Calculated properties

ordered Mg<sub>3.5</sub>Zn<sub>0.5</sub>Pd (No. 156) by r2SCAN meta-GGA → 4d-projected local density of states at the Fermi level per eV per palladium atom 0.091, 3d-projected local density of states at the Fermi level per eV per zinc atom 0.004